Crystal & Space group & System & Method & Remark & γ$_{surf}$ [J/m²] \\
\hline
Pt$_5$Sb$_3$(010) & Pbam, no. 55 & - & DFT (r2SCAN) & perhaps lowered by a distortion & 0.49 \\
Zr2In2C & P-3m1 & (0001) surface & DFT (r2SCAN) & - & 0.76 \\
Cs$_2$Ba$_4$CuZn$_4$Ge$_4$Si$_{25}$(100) & P1, no. 1 & - & DFT (r2SCAN) & - & 0.86 \\
CsZn4Al5Te12(1 0 0) surface & #1 & - & r2SCAN+rVV10 & - & 0.49 \\